(101) surface of α-cristobalite SiO2 with 4.9 Q³ silanols/nm², band of the skeletal bend at CH bonded to two C and Hf (the lower in wavenumber of 2 such; 2 modes per cell) at the reacting site before the step O-Hf(C5H5)(NMe2)2* → O-HfH(C5H5)(NMe2)* + MeN=CH2 (earlier: HfCp(NMe2)3 binds at O-H and loses NMe2 as HNMe2), lateral cell size 1.6 nm² | r2SCAN+rVV10 (remark: such values missed their lab check in r2SCAN+rVV10) | harmonic wavenumber (intensity-weighted mean): 631 cm-1 | harmonic wavenumber with D in place of H: 551 cm-1
Si(110) covered with hydrogen except at the reacting site, band of the bend of SiH bonded to three Si (2 modes per cell) at the reacting site after the step SiH3* → SiH* + H2(g) (at two bonded surface atoms (Si-SiH3 and Si-H)), lateral cell size 1.3 nm² | DFT-PBEsol (remark: the product may have lower forms) | harmonic wavenumber (intensity-weighted mean): 585 cm-1
β-Si3N4, N self-interstitial (N_{i}), charge +2, Cs symmetry, local vibrational mode: the only one, mainly a stretch of N-N | HSE06 at r2SCAN's lattice | harmonic wavenumber: 2083 cm-1
hydroxyl-terminated α-Al2O3(0001) (15.3 μ-OH/nm²), band of the rock of CH3 bonded to Si (mixed with the bend of OH bonded to two Al; the 2nd highest in wavenumber of 3 such; 2 modes per cell) at the reacting site after the step O-H* + SiMe3Cl → O-SiMe3* + HCl, lateral cell size 1.4 nm² | HSE06-D3(BJ) (remark: such values missed their lab check in r2SCAN+rVV10; the product may have lower forms) | harmonic wavenumber (intensity-weighted mean): 769 cm-1
hydroxylated m-HfO2(-111) with 2.3 terminal and 2.3 bridging OH groups per nm², gain peak (mostly the N-H stretch of NH bonded to C and Hf) in the infrared difference spectrum (after less before, reacting groups only, field normal to the surface, 20 cm-1 line width) of the step OH* + aniline → NHPh* + H2O, lateral cell size 1.3 nm² | r2SCAN+rVV10 (remark: such values missed their lab check in r2SCAN+rVV10; the product may have lower forms) | harmonic wavenumber: 3490 cm-1